Calculated properties

We ran PBE0-D3(BJ)/SMD//B3LYP-D4 on the aqueous cleavage of the Si-O bond of Si(OH)3-OSO2OH (a cluster model of SiO2 in sulfuric acid) by OH⁻ (3 additional explicit H₂O, etchant at 1 mol L⁻¹, associative reaction path) (remark: this method missed its lab check) and found that its ΔG_RC relative to isolated reactants (T = 25 °C) is -139.7 kJ mol⁻¹, its free energy of the Si–O bond-forming transition state TS1 relative to the isolated reactants at 25 °C is -95.3 kJ mol⁻¹, its ΔG(INT) vs. separated reactants (adduct, 25 °C) is -106.8 kJ mol⁻¹, its G(TS2) − ΣG(isolated reactants) for Si–O bond breaking with 2 H transfers at 25 °C is -100.2 kJ mol⁻¹ and its free energy of the product complex with respect to the isolated reactants at 25 °C is -148.2 kJ mol⁻¹.